formula, space group, case, method, remark, result
Hf2Zr2S5Te3, Pm, "sheet, 1 layer", r²SCAN+D3(BJ), -, ionization potential (IP) 5.14 eV
Cr2FePt9, P4/mmm, "neutral Fe vacancy, 48-atom cell", r²SCAN, -, mean radial shift ⟨Δr⟩ of the defect's first neighbours (negative if inward) -0.014 Å; largest displacement of a host atom 0.030 Å
SrCuBiSe3, P21/m, -, PET-OMat-S+D3(BJ) (machine-learned potential), without LO-TO splitting, highest-frequency Γ mode without LO–TO splitting 182 cm⁻¹
CdCN2, R-3m, "Mn substituting for Cd, 12.5% Mn", TM, -, calculated largest energy gap near the Fermi level 1.526 eV; calculated E_LUMO − E_HOMO 1.526 eV
tetragonal CuAu2(001), I4/mmm, thickness t = 16.5 Å, r²SCAN, -, nearest-neighbor distance averaged over all atoms 2.678 Å; slab thickness between the outermost nuclei 15.12 Å; separation of the closest pair of atoms 2.662 Å
monoclinic ordered Ba0.2Sr0.8O(010), C2/m, thickness t = 3.7 Å, r²SCAN, -, electron affinity 0.96 eV
orthorhombic PtCuSb(110), Cmce, thickness t = 9.8 Å, optPBE-vdW, -, WF 4.70 eV
triclinic ordered PtS0.4Se1.2Te0.4, P1, -, HSE06+D3(BJ), -, average DOS within approximately ±0.4 eV of the Fermi level 0.193 states/eV per atom
tetragonal InPd2Ti2(100), P4/mbm, thickness t = 11.0 Å, HSE06, doubtful: it includes the strain energy of another functional's geometry, E_surf 1.87 J m⁻²
tetragonal Ni9Fe2Ta, P4/mmm, -, GGA-PBEsol, -, lattice constant a 3.548 Å; lattice parameter c 10.57 Å
cubic NiCdRb2F6, Fm-3m, "neutral Cd antisite on the Ni site, periodic cell with 40 atoms", evGW0@r²SCAN, not the ground state; doubtful, calculated largest energy gap near the Fermi level 6.082 eV; calculated E_LUMO − E_HOMO 6.082 eV
rhombohedral Zr8C5N3, R-3m, "P-on-C substitution (site 1 of 3), dopant: P, 20%", HSE06, -, average DOS within approximately ±0.4 eV of the Fermi level 0.219 states/eV per atom